Computed values

## Cs2SrP2O7 (C2/c)
r²SCAN, of the electrons alone, at long wavelengths results
index of refraction: 1.620
linear birefringence: 0.031

## Fr-Sn-Bi compound Fr2SnBi2 (Cccm)
r²SCAN+rVV10 results
ρ_calc: 6.92 g/cm³
E_compound − E_competing phases: 40 meV atom⁻¹

## thallium cadmium selenide (Tl2CdSe2) (I-42d)
r²SCAN, of the electrons alone, at long wavelengths results
linear birefringence: 0.063
index of refraction: 3.225

## Lu3B2N2 (R-3m)
r2SCAN results
net spin moment: 0.0 Bohr magnetons per atom

## cubic TaC
PBEsol results
logarithmic average frequency of the Eliashberg function α²F(ω) with spin-orbit effects: 22.6 meV
λL (clean limit, with SOC): 32 nm
coherence length ξ of the defect-free superconductor with spin-orbit interaction: 91 nm
Fermi-surface variation of the superconducting energy gap Δ, spin-orbit interaction included: 25 %
λ⟨ω²⟩ with SOC: 1196 meV²

## InGa2AsP2 (Cm)
r²SCAN+rVV10 results
net spin moment: 0.0 Bohr magnetons per atom

## copper titanium selenide (Cu3TiSe4) (P-43m)
anisotropic Eliashberg theory in PBEsol results
critical temperature within the anisotropic Migdal–Eliashberg formalism: 0.9 K

## bismuth iron oxide (BiFeO3) (Cc)
r2SCAN results
net spin moment: 0.0 Bohr magnetons per atom
lab value: BiFeO3 (perovskite): saturation moment per atom 0.01 μB (in a saturating field, 5 K, weak ferromagnetism of canted antiferromagnet, epitaxial film, SQUID magnetometry)